First-principles data

Crystal & Case & Functional & Remark & Result \\
\hline
hydroxylated α-cristobalite SiO2(101) (4.9 OH/nm², single silanols) & etch step (*O)SiF2(CH3) + HCl(g) → *OH + SiClF2(CH3)(g) (HCl breaking the last Si-O back bond), 1.63 nm² surface cell & r2SCAN+rVV10 & - & highest occupied level of the slab (before the step, relative to vacuum) -8.14 eV; lowest unoccupied level of the slab (before the step, relative to vacuum) -1.44 eV; highest occupied level of the slab (after the step, with any gaseous product gone, relative to vacuum) -8.31 eV; lowest unoccupied level of the slab (after the step, with any gaseous product gone, relative to vacuum) -1.60 eV \\
hydrogen-passivated Si(100)-2×1 surface with one H bonded to each dimer Si atom & reaction Si-H* + Si3H8 → Si-SiH2(SiH3)* + SiH4 (ligand exchange on a hydrogen-ended surface), 1.18 nm² supercell & r2SCAN+rVV10 & its k-points omit Γ, so the gap may be too wide & highest occupied level of the slab (before the step, relative to vacuum) -5.25 eV; lowest unoccupied level of the slab (before the step, relative to vacuum) -3.56 eV; highest occupied level of the slab (after the step, with any gaseous product gone, relative to vacuum) -5.24 eV \\
hydrogen-passivated Ge(100)-2×1 surface with one hydrogen atom on each dimer atom & etch step (*Ge)2(*GeH)Ge(CH3) + H2O(g) → (*Ge)2Ge(CH3)(OH) + *GeH2 (H2O breaking the Ge-Ge dimer bond), 1.28 nm² surface cell & r2SCAN+rVV10 & its k-points omit Γ, so the gap may be too wide & highest occupied level of the slab (before the step, relative to vacuum) -4.78 eV; lowest unoccupied level of the slab (before the step, relative to vacuum) -3.39 eV \\
hydroxylated α-phase Al2O3(0001) at 15.3 bridging OH per nm² & reaction O-H* + B(NMe2)3 → O-B(NMe2)2* + HNMe2 (first ligand exchange), 1.37 nm² supercell & r2SCAN+rVV10 & - & highest occupied level of the slab (after the step, with any gaseous product gone, relative to vacuum) -5.02 eV; lowest unoccupied level of the slab (after the step, with any gaseous product gone, relative to vacuum) -0.66 eV; change in the cell's outward dipole (after the step, with any gaseous product gone, from the surface before the step) -0.06 e Å \\
(10-10)-oriented beta-Si3N4 with surface concentrations of 4.5 NH2/nm2 and 4.5 NH/nm2 & reaction N-H* + WF6 → N-WF5* + HF (first ligand exchange), 1.32 nm² supercell & r2SCAN+rVV10 & - & highest occupied level of the slab (before the step, relative to vacuum) -4.84 eV; lowest unoccupied level of the slab (before the step, relative to vacuum) -0.72 eV \\